Computed values

[r2SCAN+rVV10] amorphous SiBCN containing 8 atomic percent hydrogen (modeled as Si₂₈B₂₄N₅₄C₈H₁₀), reaction B-N + NH3 → B-NH2 + H-N of one molecule with one B-N bond, at one 1.44 Å bond picked as typical, with the attacked B bonded to 2 N and 1 C, and the leaving N to 2 B and 1 Si at angles of 98° and 129° to the bond, with the molecule beside it, before it reacts (remark: the glass is a bond-switching model): Bader charge of the attacked B = 2.16 e, Bader charge of the leaving N = -2.26 e, Bader charge of the molecule's N = -1.45 e, Bader charge of the transferred H = 0.48 e